* (001)Si/SiO2 structure, N on Si's site with added H (charge 0; 3.5 Å into the Si from the interface; nearest its centre are H at 1.1 Å, N at 1.1 Å and Si at 2.1 Å) in a stack: PBEsol on HSE06 geometries (remark: atoms' shifts narrowly missed their lab check; one small model of the interface) initial-state contribution to the defect-induced Si 2p binding-energy shift of an atom 3.9 Å from the defect's center -0.10 eV, initial-state contribution to the defect-induced Si 2p binding-energy shift of an atom 4.1 Å from the defect's center -0.09 eV, initial-state Si 2p core-level shift (CLS) in binding energy due to the defect for a single atom at 4.2 Å from its centre (lower in value of 2 inequivalent sites there) -0.11 eV, initial-state Si 2p core-electron binding energy shift (ΔCEBE) induced by the defect on one atom lying 4.2 Å from its centre, the higher in value of 2 classes at that radius 0.00 eV, initial-state contribution to the defect-induced Si 2p binding-energy shift of an atom 4.3 Å from the defect's center -0.15 eV